K2SO4 (Pnma) was studied in BLYP (remark: the highest polar mode's), where its TO phonon at Γ equals 1065 cm⁻¹.
Within r²SCAN+D4, cubic thallium iodide is found to have a TO phonon at Γ of 24.6 cm⁻¹. Experimentally, it has a zone-centre TO phonon of 52 cm⁻¹ (CsCl type).
Within r²SCAN+D3, 3R-cuprous chromite (remark: the highest polar mode's) is found to have a TO phonon at Γ of 699 cm⁻¹.
Within revPBE, gamma-copper(I) bromide is found to have a TO phonon at Γ of 102 cm⁻¹. Measurements on it find a zone-centre TO phonon of 135 cm⁻¹ (zincblende, 40 K).